First-principles data

PdCa2Si (space group #11) by DFT-r2SCAN → bulk modulus 49 GPa